Simulation summary

1. Nd3Tl5 intermetallic (No. 63): DFT-r2SCAN G-modulus 24.6 GPa, Young's modulus of elasticity 64.6 GPa, Poisson's ratio 0.31, theoretical density 10.6 g/cm3, bulk modulus (K) 57.7 GPa, elastic anisotropy (universal index) 0.10